Simulation summary

compound, symmetry, system, functional, remark, result
Ag4Al3, R-3m, "(11-20) surface, 7.2 Å film", PBEsol, -, DOS within ~0.2 eV of EF 0.337 states/eV per atom
orthorhombic NiLa₅Te₂, No. 55, "(010) facet, 18.8 Å film", HSE06, -, calculated Eg 0.00 eV
tetragonal Pb₄GeSe₅, No. 79, "(110) facet, 13.4 Å film", PBEsol, -, ionization potential 4.40 eV
trigonal V₂Pd₃S₈, No. 164, "nanosheet, 2 layers", GW (G0W0@r2SCAN), -, "calculated direct gap Eg,dir 2.977 eV"
tetragonal Pd₂RhV₂, No. 139, -, HSE06, -, DOS within ~0.2 eV of EF 0.513 states/eV per atom
tetragonal NbTaTi₂C₄, No. 99, "(110) facet, 8.8 Å film", r2SCAN+SOC, -, electron work function 3.82 eV
LaScCuNi3, P3m1, -, PET-OMat-S (machine-learned potential), -, bulk elastic modulus 90 GPa
monoclinic MnLiF₄, No. 14, "(010) facet, 11.6 Å film", HISS, -, ionization potential 10.12 eV
tetragonal Ni₃Pt₂Fe₃Mn₂, No. 99, "(110) facet, 3.7 Å film", PBEsol, not the ground state, net magnetic moment μ 1.99 μ_B/atom
cubic Ge₅Sb₃, No. 221, -, PET-OMat-S (machine-learned potential), -, elastic-constant Debye temperature TD 190.7 K
CaZnIn5, P4/mmm, "Y substituting for Ca, 1 in 4", r2SCAN, -, DOS within ~0.4 eV of EF 0.371 states/eV per atom
MgYRh, Pnma, "Al substituting for Mg, 1 in 8", HSE06, -, DOS within ~0.4 eV of EF 0.437 states/eV per atom
monoclinic W₂CdZnSe₈, No. 3, -, AM05, doubtful: it includes the strain energy of another functional's geometry, alloy formation enthalpy from the Pnc2 parent compounds ZnWSe₄ and CdWSe₄ 4.441 meV atom⁻¹
Mg4Au2Zn, R-3m, "neutral Au vacancy, 28-atom cell, from the pure elements", vdW-DF-cx, doubtful: it includes the strain energy of another functional's geometry, E_f 2.07 eV
trigonal YHBrI, No. 164, -, LDA, doubtful: it includes the strain energy of another functional's geometry, heat of formation -1.71 eV per atom
hexagonal GaScO₃, No. 194, "(101̄0) facet, 8.6 Å film", r2SCAN+rVV10, -, electron affinity (EA) 3.61 eV
tetragonal AuNiPd₂, No. 123, "(110) facet, 5.9 Å film", HSE12, -, calculated Eg 0.00 eV
NbGe, P213, "(001) surface, 15.3 Å film", OFR2, -, calculated Eg 0.00 eV
monoclinic BiInS₂, No. 8, -, r2SCAN+rVV10, -, volume per atom 26.8 Å3/atom
orthorhombic Pb₅S₃SeTe, No. 44, -, MACE-MPA-0 (machine-learned potential), -, heat of formation -0.51 eV per atom
monoclinic SnAg₂MgTeSe₃, No. 8, -, HSE06, -, average nearest-neighbor distance around Te (CN = 4) 2.781 Å; average nearest-neighbor distance around Se (CN = 4) 2.626 Å
rhombohedral Pd₃Mo, No. 166, "(101̄0) facet, 7.9 Å film", r2SCAN+rVV10+SOC, -, DOS within ~0.2 eV of EF 0.992 states/eV per atom
Tl2Cu2GeTe4, Fmm2, "(110) surface, 4.1 Å film", PBEsol, -, ionization potential 4.92 eV
Pd4CdGa, P1, -, r2SCAN, -, calculated density 10.74 g/cm³; average nearest-neighbour interatomic distance 2.613 Å; average nearest-neighbor distance around Cd (CN = 12) 2.879 Å; average nearest-neighbor distance around Ga (CN = 12) 2.842 Å